DFT results

When LiBiNb2S4 (space group R-3m) is calculated with r2SCAN+rVV10, the net magnetic moment is 0.00 μB/atom.

We ran DFT-r2SCAN on Li9Y (space group R-3m) and found that its net magnetic moment is 0.00 μB/atom.

When tin selenohypodiphosphate (Sn2P2Se6) (space group P21/c) is calculated with DFT-HSE06, the calculated band gap is 1.71 eV. When it is measured, the band gap is 1.73 eV (single crystal).

We ran r2SCAN+rVV10 on NbPSe (space group Immm) and found that its net magnetic moment is 0.00 μB/atom.

We ran r2SCAN+rVV10 on CuCdAsSe4 (space group I-4) and found that its net magnetic moment is 0.00 μB/atom.

When LiSH (space group Cc) is calculated with r2SCAN, of the electrons alone, at long wavelengths, the refractive index is 1.730 and the birefringence is 0.008.

We ran r2SCAN+D4 on UOBr4 (space group I4/m) and found that its volume is 31.2 Å³/atom.

When La2Ni2I (space group P-1) is calculated with DFT-r2SCAN, the resistivity at 300 K of a square wire 8 nm wide in r2SCAN is 119.5 μΩ cm.